RPBE predicts that tetragonal Al6 Au2 Ti3 Zn1 (113) (space group P4/mmm) has an adsorption energy of H by RPBE of -0.37 eV.
the Wannier-Mott model (on r2SCAN's masses and permittivity) gives monoclinic Br1 Hf1 I1 N2 Zr1 (space group P2₁/m) (remark: by the Wannier-Mott model) a theoretical binding energy of the exciton that the optical gap counts of 0.17 eV.
r2SCAN gives tetragonal Cd1 Cs2 O4 Sn1 (space group I4̄) a net magnetic moment of 0.00 μB per atom.
r2SCAN+rVV10 predicts that trigonal Mg2 N2 Zr1 (101̄2) (space group P3̄m1) has a surface energy of 1.17 J/m².